Formula & Case & Method & Remark & dΔE_f/dε for (001) in-plane biaxial strain (positive in tension), q = +2, ε_F = 0 at the VBM [meV/%] & Strain sensitivity of the charged-state formation energy at the VBM, q = +2, uniaxial tensile stress along [100], signed per unit tensile strain [meV/%] \\
\hline
alpha-alumina & molybdenum interstitial, lowest-energy configuration for each charge state & HSE & the supercell may bias an open shell's anisotropy; not checked against measurements & -256 & -90 \\